Calculated properties

ωB97M-V/C-PCM//B3LYP-D4 gives the aqueous cleavage of the Hf-O bond of Hf(OH)3-OHf(OH)3 (a cluster model of HfO2) by HF with H3O⁺ (3 further explicit waters, etchant at 1 mol/L, its parts already together, a path on which the metal first binds the new group) (remark: this method missed its lab check; the metal has fewer neighbors than in many solids, so may react far more easily than its film; the metal may hold too few waters; ωB97M-V's barriers on metals are below measured ones; forms with a further bridge, which can be much lower, were left out) a largest free energy barrier at 25 °C measured from the reactants or any preceding minimum of 49.6 kJ/mol and a log10 of the pseudo-first-order Eyring rate constant per bond in s⁻¹ at 25 °C and 1 mol/L preassociated etchant of 4.1. ωB97M-V/C-PCM//B3LYP-D4 gives the aqueous In(OH)2(H2O)-PH2 + OH⁻ reaction (In–P cleavage, InP cluster model) (4 further explicit waters, etchant at 1 mol/L, an alternative to the lowest path found, hydrolysis) (remark: this method missed its lab check; the metal has fewer neighbors than in many solids, so may react far more easily than its film; the metal may hold too few waters; ωB97M-V's barriers on metals are below measured ones) a largest free energy barrier at 25 °C measured from the reactants or any preceding minimum of 130.4 kJ/mol. LC-ωPBE-D3(BJ)/SMD//B3LYP-D4 gives the aqueous cleavage of the Si-O bond of Si(OSi(OH)3)F2-OSi(OH)3 (a cluster model of SiO2) by HF2⁻ (3 further explicit waters, etchant at 1 mol/L, an alternative to the lowest path found, associative path) (remark: this method missed its lab check; rough, as a constrained structure stands in for a saddle) a largest free energy barrier at 25 °C measured from the reactants or any preceding minimum of 31.9 kJ/mol. r²SCAN-D4/SMD//B3LYP-D4 predicts that the Si-O bond cleavage of Si(OH)2F-OH by aqueous HF together with H3PO4 (3 further explicit waters, etchant at 1 mol/L, its parts already together, associative path) (remark: this method missed its lab check) has a largest free energy barrier at 25 °C measured from the reactants or any preceding minimum of 32.4 kJ/mol and a log10 of the pseudo-first-order Eyring rate constant per bond in s⁻¹ at 25 °C and 1 mol/L preassociated etchant of 7.1.